Simulation summary

LDA run on ordered Be2Hf0.5Zr0.5 (No. 12) (remark: doubtful: it includes the strain energy of another functional's geometry) finished: alloy formation enthalpy from the P6/mmm parent compounds Be2Hf and Be2Zr = 0.484 meV atom⁻¹